## orthorhombic CsLiUTe3 [#63]
r2SCAN+rVV10 results
⟨V_Bader⟩(Cs): 39.3 Å^3
⟨V_Bader⟩(Li): 3.8 Å^3
⟨V_Bader⟩(U): 23.2 Å^3
⟨V_Bader⟩(Te): 50.0 Å^3